(111)-oriented TiN with one NH on every N site of the next growth layer, surface N atom (bonded to 3 Ti; accepting an H bond from N; 0.1 Å above the adsorbate-free surface's top heavy atom) beside reacted NF3 (split into F2HN (with H from the slab, with no bond to the surface) and F (on Ti)), 1.08 nm⁻² coverage by r²SCAN ΔSCF on r²SCAN+rVV10 geometries (remark: its lab check passed, but had no case like this; an idealized termination; other products may be lower) => N 1s binding energy (referenced to the Fermi level, calibrated to one measured line) 395.88 eV, XPS chemical shift of N 1s from the substrate component -1.33 eV, initial-state component of the N 1s binding energy shift with respect to the substrate line -1.45 eV, final-state term of ΔE<sub>B</sub>(N 1s) relative to the substrate peak 0.12 eV
OH-terminated amorphous InGaZnO<sub>4</sub> (6.9 OH nm⁻²), N atom (in C4H12N2Sn; bonded to 2 C and Sn; one of 2 alike) of the adsorbed product of the step O-H* + O-Sn(NMe2)3* → (O)2Sn(NMe2)2* + HNMe2 (earlier: Sn(NMe2)4 binds at O-H and loses NMe2 as HNMe2), 0.86 nm⁻² coverage by r²SCAN ΔSCF on r²SCAN+rVV10 geometries (remark: its lab check passed, but had no case like this; one small patch, and a learned potential made the glass; the surface is metastable, as it has a lower form; the product may have lower forms) => BE(N 1s) relative to E<sub>vac</sub> of the surface prior to adsorption (single-line experimental calibration) 402.38 eV
bare β-Si3N4(0001), surface N atom (bonded to 2 Si, and to Al of the adsorbate; 0.4 Å below the adsorbate-free surface's top heavy atom; one of 3 alike) beside reacted AlMe2(OiPr) (split into Al (on N), 2 × CH3 (on Si) and C3H7O (on Si)), coverage 0.67 per nm² by HSE06 ΔSCF on r²SCAN+rVV10 geometries (remark: its lab check passed, but had no case like this; the surface is metastable, as it has a lower form; other products may be lower) => BE(N 1s) relative to E<sub>vac</sub> of the surface prior to adsorption (single-line experimental calibration) 402.45 eV, XPS chemical shift of N 1s from the substrate component -0.21 eV
cubic (zinc-blende) ZnS(110) with a 1:1 H<sub>2</sub>S:top-layer Zn ratio, one third of the H<sub>2</sub>S split to SH + H, N atom (in NH4, which has no bond to the surface; bonded to 4 H; donating 3 H bonds to S) of reacted NH3 (turned into NH4 (with H from the slab, with no bond to the surface)), 0.82 nm⁻² coverage by PBEsol ΔSCF on r²SCAN+rVV10 geometries (remark: its lab check passed, but had no case like this; the surface is metastable, as it has a lower form; other products may be lower) => BE(N 1s) relative to E<sub>vac</sub> of the surface prior to adsorption (single-line experimental calibration) 406.87 eV
p(2×1)-O/W(110) (0.5 ML, threefold hollow), N atom (in C2H6N; bonded to 2 C, and to 2 W of the surface) of the adsorbed product of the step Hf(NMe2)4 → Hf(NMe2)3* + NMe2*, 0.88 nm⁻² coverage by RPBE ΔSCF on r²SCAN+rVV10 geometries (remark: its lab check passed, but had no case like this; the product may have lower forms) => N 1s binding energy (referenced to the Fermi level, calibrated to one measured line) 398.56 eV
a-Al<sub>2</sub>O<sub>3</sub> on a-InGaZnO<sub>4</sub>, added N atom (bonded to 1 N at 1.56 Å, 1 Al at 1.84 Å and 1 In at 2.09 Å; 0.2 Å into the amorphous Al2O3 from the interface) at an O vacancy with 2 N in place of 2 O beside it (charge +2; 0.6 Å into the amorphous Al2O3 from the interface) in a stack by PBEsol ΔSCF on HSE06 geometries (remark: atoms' shifts narrowly missed their lab check; one small model of the interface; includes a wider rearrangement of the stack; an unsure alignment; atoms move off their sites) => core-level N 1s binding energy (on a scale that puts the mean O 1s line of the amorphous Al2O3 at 531 eV, calibrated to one measured line of each element) 397.98 eV
p(2×2) asymmetric-dimer reconstruction of clean Ge(100), N atom (in C6H18HfN3; bonded to 2 C, and to Ge of the surface) of the adsorbed product of the step Hf(NMe2)3* → Hf(NMe2)2* + NMe2* (earlier: Hf(NMe2)4 dissociates at its bond to NMe2), 0.78 nm⁻² coverage by PBEsol ΔSCF on r²SCAN+rVV10 geometries (remark: its lab check passed, but had no case like this; the product may have lower forms) => BE(N 1s) relative to E<sub>vac</sub> of the surface prior to adsorption (single-line experimental calibration) 403.21 eV
nitrided SiO<sub>2</sub> film on a 4H-SiC(11-20) substrate, N atom (bonded to 3 Si at 1.73 to 1.75 Å; 4.4 Å from the defect's centre; 1.0 Å into the 4H-SiC from the interface) at interstitial H (charge -1; 2.4 Å into the amorphous SiO2 from the interface) in a stack by HSE06 ΔSCF (remark: atoms' shifts narrowly missed their lab check; one small model of the interface) => N 1s core-electron binding energy (CEBE) from the 4H-SiC VBM, with one-line calibration to experiment 395.53 eV
bare NiSi (010) substrate (Pnma axes, b < a, c), N atom (bonded to 2 C and Hf, and to Si of the surface; one of 2 alike) of intact adsorbed Hf(NEtMe)4, 0.44 nm⁻² coverage by PBEsol ΔSCF on r²SCAN+rVV10 geometries (remark: its lab check passed, but had no case like this; the thin slab distorts; the surface is metastable, as it has a lower form) => N 1s binding energy (referenced to the Fermi level, calibrated to one measured line) 399.54 eV
bare, unpassivated (110) GaAs, N atom (bonded to 2 C and Zr, and to Ga of the surface) of intact adsorbed ZrCp(NMe2)3, 0.74 nm⁻² coverage by PBEsol ΔSCF on r²SCAN+rVV10 geometries (remark: its lab check passed, but had no case like this) => BE(N 1s) relative to E<sub>vac</sub> of the surface prior to adsorption (single-line experimental calibration) 403.39 eV
bare, unpassivated (110) In<sub>0.5</sub>Ga<sub>0.5</sub>As, N atom (in F2N; bonded to 2 F, and to As of the surface) of reacted NF3 (split into F2N (on As) and F (on Ga and In)), 0.69 nm⁻² coverage by PBEsol ΔSCF on r²SCAN+rVV10 geometries (remark: its lab check passed, but had no case like this; the alloy is an ordered stand-in; other products may be lower; less sure, as electrons probably drifted into a level that the hole pulls down) => BE(N 1s) relative to E<sub>vac</sub> of the surface prior to adsorption (single-line experimental calibration) 406.62 eV
amine-functionalized monoclinic HfO<sub>2</sub>(001) bearing 3.8 bridging NH<sub>2</sub> and 3.8 bridging OH groups per square nanometer, N atom (bonded to 2 C and Hf; one of 3 alike) of intact adsorbed Hf(NMe2)4, 0.95 nm⁻² coverage by HSE06 ΔSCF on r²SCAN+rVV10 geometries (remark: its lab check passed, but had no case like this; the surface is metastable, as it has a lower form; at best metastable, as a reacted form is lower) => BE(N 1s) relative to E<sub>vac</sub> of the surface prior to adsorption (single-line experimental calibration) 401.93 eV
hydroxylated hexagonal La2O3(0001), with 10.0 OH per nm², N atom (in C6H17HfN2O; bonded to 2 C and Hf; accepting an H bond from O; one of 2 alike) of the adsorbed product of the step O-Hf(NEtMe)3* + H2O → O-Hf(NEtMe)2(OH)* + HNEtMe (earlier: Hf(NEtMe)4 binds at O-H and loses NEtMe as HNEtMe), coverage 0.83 per nm² by r²SCAN ΔSCF on r²SCAN+rVV10 geometries (remark: its lab check passed, but had no case like this; one of several forms of this termination; the surface is metastable, as it has a lower form; the product may have lower forms; a little less sure, as it converged slowly) => BE(N 1s) relative to E<sub>vac</sub> of the surface prior to adsorption (single-line experimental calibration) 400.95 eV
TiN(001)/m-ZrO<sub>2</sub>(010)/TiN(001) stack with 5.5 extra O atoms per nm², N atom (bonded to 5 Ti at 2.00 to 2.33 Å; 2.9 Å from the defect's centre; in the electrode's outer plane) at interstitial Cl (2.3 Å into the monoclinic ZrO2(010) from the electrode's outer plane) in a stack by LAK ΔSCF on r²SCAN geometries (remark: atoms' shifts narrowly missed their lab check; one small model of the interface) => N 1s BE (vs. E<sub>F</sub>, calibrated to one measured line) 396.23 eV, N 1s binding energy shift with respect to the average peak position within the electrode without the defect -0.89 eV
surface-hydroxylated anatase TiO<sub>2</sub>(001) (4.7 OH_t/nm²), N atom (in C4H13N2OTi; bonded to 2 C and Ti; one of 2 alike) of the adsorbed product of the step O-Ti(NMe2)3* + OH → O-Ti(NMe2)2(OH)* + NMe2 (earlier: Ti(NMe2)4 binds at O-H and loses NMe2 as HNMe2), 0.78 nm⁻² coverage by HSE06 ΔSCF on r²SCAN+rVV10 geometries (remark: its lab check passed, but had no case like this; the real surface's full reconstruction is left out; the product may have lower forms) => BE(N 1s) relative to E<sub>vac</sub> of the surface prior to adsorption (single-line experimental calibration) 402.90 eV
(101) facet of SiO<sub>2</sub> in the α-cristobalite phase capped with 4.9 F per nm², N atom (in C6H18N3Zr; bonded to 2 C and Zr, and to Si of the surface) of reacted Zr(NMe2)4 (split into C6H18FN3Zr (with F from the slab, on O and Si) and C2H6N (on Si)), 0.61 nm⁻² coverage by HSE06 ΔSCF on r²SCAN+rVV10 geometries (remark: its lab check passed, but had no case like this; other products may be lower) => BE(N 1s) relative to E<sub>vac</sub> of the surface prior to adsorption (single-line experimental calibration) 405.28 eV
H/Ru(0001) (1 ML, fcc hollow), N atom (in C8H22N2Si; bonded to 2 H, C and Si) of reacted SiH2(NHtBu)2 (turned into C8H23N2Si (with H from the slab, on Ru)), 0.63 nm⁻² coverage by r²SCAN ΔSCF on r²SCAN+rVV10 geometries (remark: its lab check passed, but had no case like this; other products may be lower) => N 1s binding energy (referenced to the Fermi level, calibrated to one measured line) 400.88 eV
bare NiAl(110), N atom (bonded to 2 H and C, and to Al of the surface) of intact adsorbed EtNH2, coverage 1.08 per nm² by PBEsol ΔSCF on r²SCAN+rVV10 geometries (remark: its lab check passed, but had no case like this) => N 1s binding energy (referenced to the Fermi level, calibrated to one measured line) 400.23 eV
hydroxylated monoclinic ZrO2(001), with 7.5 bridging OH per nm², N atom (in C12H29N3Ta; bonded to 2 C and Ta) of the adsorbed product of the step O-H* + Ta(NtBu)(NEt2)3 → O-Ta(NtBu)(NEt2)2* + HNEt2, coverage 0.93 per nm² by r²SCAN ΔSCF on r²SCAN+rVV10 geometries (remark: its lab check passed, but had no case like this; the product may have lower forms) => BE(N 1s) relative to E<sub>vac</sub> of the surface prior to adsorption (single-line experimental calibration) 402.40 eV
structurally distorted (100)-oriented cubic TaN with a bare surface, surface N atom (bonded to 5 Ta, and to Si of the adsorbate; 0.6 Å below the adsorbate-free surface's top heavy atom) beside intact adsorbed SiH2(NHtBu)2, 0.65 nm⁻² coverage by RPBE ΔSCF on r²SCAN+rVV10 geometries (remark: its lab check passed, but had no case like this; the thin slab distorts; the surface is metastable, as it has a lower form; the slab is probably too thin, so it may be 0.4 eV off) => N 1s binding energy (referenced to the Fermi level, calibrated to one measured line) 398.10 eV, XPS chemical shift of N 1s from the substrate component -0.35 eV
hydroxylated α-Al2O3(0001), with 5.1 terminal OH and 5.1 bridging OH per nm², N atom (in NH4, which has no bond to the surface; bonded to 4 H; donating 5 H bonds to O) of reacted NH3 (turned into NH4 (with H from the slab, with no bond to the surface)), coverage 0.73 per nm² by HSE06 ΔSCF on r²SCAN+rVV10 geometries (remark: other products may be lower) => BE(N 1s) relative to E<sub>vac</sub> of the surface prior to adsorption (single-line experimental calibration) 407.15 eV
bare, unpassivated (10-10) AlN, N atom (in C2H8NSi; bonded to 2 C and Si, and to Al of the surface) of reacted SiH3(NMe2) (split into C2H8NSi (on Al and N) and H (on Al)), 1.08 nm⁻² coverage by PBEsol ΔSCF on r²SCAN+rVV10 geometries (remark: its lab check passed, but had no case like this; other products may be lower) => BE(N 1s) relative to E<sub>vac</sub> of the surface prior to adsorption (single-line experimental calibration) 404.94 eV, XPS chemical shift of N 1s from the substrate component 3.59 eV
bare Ta(110), N atom (bonded to 5 Ta of the surface) of adsorbed atomic N, coverage 0.81 per nm² by PBEsol ΔSCF on r²SCAN+rVV10 geometries => N 1s binding energy (referenced to the Fermi level, calibrated to one measured line) 397.41 eV
Ta<sub>2</sub>O<sub>5</sub> (amorphous) contacted on both sides by TiN(001), N atom (bonded to 1 Ta at 2.11 Å and 5 Ti at 2.12 to 2.18 Å; in the electrode's outer plane) in a stack by r²SCAN ΔSCF (remark: atoms' shifts narrowly missed their lab check; one small model of the interface) => N 1s BE (vs. E<sub>F</sub>, calibrated to one measured line) 397.55 eV, N 1s core-level shift relative to the mean binding energy inside the electrode 0.39 eV
simulation model 2 of a non-crystalline SiO<sub>2</sub> layer over non-crystalline InGaZnO<sub>4</sub>, added N atom (bonded to 1 H at 1.01 Å and 2 Si at 1.69 to 1.70 Å; 5.9 Å into the amorphous SiO2 from the other interface) at an O vacancy with added NH (charge 0; 6.3 Å into the amorphous SiO2 from the interface) in a stack by HSE06 ΔSCF (remark: atoms' shifts narrowly missed their lab check; one small model of the interface) => N 1s BE vs. amorphous InGaZnO<sub>4</sub> VBM (calibrated to one measured line) 395.68 eV
bare Pd(111), N atom (in C2H6N; bonded to 2 C, and to 2 Pd of the surface) of the adsorbed product of the step Ti(NMe2)4 → Ti(NMe2)3* + NMe2*, coverage 0.95 per nm² by PBEsol ΔSCF on r²SCAN+rVV10 geometries (remark: its lab check passed, but had no case like this; the product may have lower forms) => N 1s binding energy (referenced to the Fermi level, calibrated to one measured line) 398.12 eV
adsorbate-free Ir (111) facet, N atom (bonded to 2 C and Al, and to Ir of the surface; one of 2 alike) of intact adsorbed Al(NMe2)3, 0.98 nm⁻² coverage by RPBE ΔSCF on r²SCAN+rVV10 geometries (remark: its lab check passed, but had no case like this) => N 1s binding energy (referenced to the Fermi level, calibrated to one measured line) 398.34 eV
GaN(0001) surface with 3/4 of the topmost Ga atoms terminated by NH<sub>2</sub> and the remaining 1/4 by NH<sub>3</sub>, surface N atom (bonded to 3 H and Ga; donating 2 H bonds to N, donating an H bond to O; 0.1 Å below the adsorbate-free surface's top heavy atom) beside reacted hexafluoroacetylacetone (enol) (split into C5HF6O2 (with no bond to the surface) and H (on N)), 0.95 nm⁻² coverage by r²SCAN ΔSCF on r²SCAN+rVV10 geometries (remark: its lab check passed, but had no case like this; the slab has an unscreened polarization field; the slab's own field lowers the top's lines by roughly 0.2 eV against the substrate's; other products may be lower) => BE(N 1s) relative to E<sub>vac</sub> of the surface prior to adsorption (single-line experimental calibration) 403.22 eV, XPS chemical shift of N 1s from the substrate component 2.28 eV, initial-state component of the N 1s binding energy shift with respect to the substrate line 0.80 eV
4H-SiC(0001), with one OH on each top Si atom, N atom (in C6H18N3Ti; bonded to 2 C and Ti; one of 3 alike) of the adsorbed product of the step O-H* + Ti(NMe2)4 → O-Ti(NMe2)3* + HNMe2, coverage 1.02 per nm² by PBEsol ΔSCF on r²SCAN+rVV10 geometries (remark: its lab check passed, but had no case like this; an idealized termination; the product may have lower forms) => BE(N 1s) relative to E<sub>vac</sub> of the surface prior to adsorption (single-line experimental calibration) 402.95 eV
hydroxylated (0001) slab of wurtzite ZnO (bridging OH: 5.6 nm⁻²), N atom (in C8H21N2Sn; bonded to 2 C and Sn, and to Zn of the surface; one of 2 alike) of the adsorbed product of the step O-H* + Sn(tBu)(NMe2)3 → O-Sn(tBu)(NMe2)2* + HNMe2, 0.92 nm⁻² coverage by r²SCAN ΔSCF on r²SCAN+rVV10 geometries (remark: its lab check passed, but had no case like this; the slab has an unscreened polarization field; the slab's own field lowers the top's lines by roughly 0.2 eV against the substrate's; the product may have lower forms) => BE(N 1s) relative to E<sub>vac</sub> of the surface prior to adsorption (single-line experimental calibration) 401.48 eV
sandwich of non-crystalline HfO<sub>2</sub> between TaN(001) slabs (oxygen content raised by 4.8 atoms per nm²), N atom (bonded to 5 Ta at 2.18 to 2.29 Å; 3.2 Å from the defect's centre; in the electrode's outer plane) at N on O's site (2.1 Å into the amorphous HfO2 from the electrode's outer plane) in a stack by PBEsol ΔSCF on r²SCAN geometries (remark: atoms' shifts narrowly missed their lab check; one small model of the interface; the stack has a lower, rebuilt form; includes a wider rearrangement of the stack) => N 1s BE (vs. E<sub>F</sub>, calibrated to one measured line) 398.05 eV, N 1s binding energy shift with respect to the average peak position within the electrode without the defect -0.25 eV, initial-state N 1s CLS vs. the mean electrode-interior line without the defect -0.27 eV, N 1s CLS, final-state part (ref. electrode interior mean, no defect) 0.02 eV
adsorbate-free Cu (111) facet, N atom (bonded to C and W) of intact adsorbed W(NtBu)2(NMe2)2, 0.67 nm⁻² coverage by RPBE ΔSCF on r²SCAN+rVV10 geometries (remark: its lab check passed, but had no case like this; a charge-transfer final state, so the main line may lie higher) => N 1s binding energy (referenced to the Fermi level, calibrated to one measured line) 397.32 eV